Co1 Rh1 Ta1 (space group P6₃/mmc) | WC | density of states within about 0.2 eV of the Fermi level: 0.937 states/eV per atom
CaZn3Te4 (space group Pm) | DFT (r2SCAN) | formation energy: -0.8 eV/atom
Ta6Mn4CoPd (space group I4/mmm) | rMS-RPBEl | density of states within about 0.4 eV of the Fermi level: 0.589 states/eV per atom | spin polarisation near the Fermi level: 8.84 % | largest spin moment on one atom: 1.596 μB
Cu4SSeTe2 (space group P3m1), +3% biaxial strain in the (10-10) plane, other dimensions held | MACE-MPA-0 (machine-learned potential) | energy relative to the unstrained cell: 14.40 meV/atom | mean in-plane stress, positive in tension: 3.204 GPa
Cu1 Ge2 La2 Pd1 (space group P-6m2), at 1.5 GPa | optPBE-vdW | volume: 23 Å³/atom
Ga3 In1 N4 (space group R3m) | r2SCAN+D3(BJ)-ATM (remark: doubtful) | static dielectric constant: 11
Ga3 In1 O8 Zn2 (space group R-3m) | DFT-PBEsol | lowest optical phonon at the zone centre (negative if imaginary): 100.8 cm⁻¹ | mean electronic relative permittivity: 4.417 | long-wavelength refractive index (mean over directions): 2.102 | birefringence (extraordinary less ordinary index): 0.035
Ag1 Pd2 Sr2 (space group Immm) | hybrid DFT (HSE06) | lowest optical phonon at the zone centre (negative if imaginary): 69.54 cm⁻¹
Al1 Au1 Cd2 Se4 (space group I-42m) | DFT (r2SCAN) | electron effective mass: 0.09 m_e
Cu1 Pd2 Pt3 (space group P-3m1) | DFT-PBEsol | lowest optical phonon at the zone centre (negative if imaginary): 39.97 cm⁻¹ | resistivity from phonons at 300 K (in the basal plane): 8.454 μΩ cm | resistivity from phonons at 300 K (along c): 13.60 μΩ cm | electron-phonon coupling constant λ: 0.325 | electrons' mean free path at 300 K: 7.512 nm
As2 Ba3 O8 (space group R-3m) | hybrid DFT (HSE06) | calculated smallest direct gap: 6.492 eV
I1 La1 O4 Sc2 (space group P4/mmm) | DFT-PBEsol | electron effective mass: 0.74 m_e
Cd2 Hg2 S2 Se1 Te1 (space group Pm) | DFT (r2SCAN) | mean distance from Se to its 4 nearest neighbours: 2.680 Å | mean distance from S to its 4 nearest neighbours: 2.577 Å
CSi5 (space group I-4m2) | DFT (LDA) | density of states within about 0.2 eV of the Fermi level: 0.054 states/eV per atom
LuGeTe (space group P4/nmm) | DFT (r2SCAN) | calculated band gap: 0.0 eV
Ge1 O8 Si2 Ti1 (space group Immm), +1.6% (001) biaxial strain, out-of-plane dimension fixed | hybrid DFT (HSE06) | calculated band gap: 3.5 eV
Au1 B1 Ca2 (space group R3m), using the Ca₂IrB cell parameters | hybrid DFT (HSE06) | calculated band gap: 0.0 eV
Al3 Cu1 P2 Se2 (space group P-4m2) | DFT-PBEsol (remark: doubtful) | static dielectric constant: 10
O1 Pb5 Sb2 Te1 (space group P4/mmm) | hybrid DFT (HSE06) | calculated band gap: 0.0 eV
La2 O3 Y1 (space group P-3m1) | DFT (r2SCAN) | lowest optical phonon at the zone centre (negative if imaginary): 103.6 cm⁻¹
Cs2 Mg1 Pb1 S4 (space group I-42m) | hybrid DFT (HSE06) | calculated smallest direct gap: 2.576 eV
Mg1 Pt2 Sn1 Sr1 (space group I-4m2) | PET-MAD-S 1.6 (machine-learned potential) | shear modulus (Hill average): 29.80 GPa | Young's modulus (Hill average): 79.81 GPa | elastic constant C11: 114.4 GPa | elastic constant C12: 54.48 GPa | elastic constant C13: 71.74 GPa | elastic constant C33: 126.8 GPa
Cl6 Fr2 Mn1 (space group Fm-3m) | DFT-PBEsol | formation energy: -1.5 eV/atom
S2 V1 (space group R-3m) | rev-vdW-DF2 | magnetic moment: 0.1 μB/atom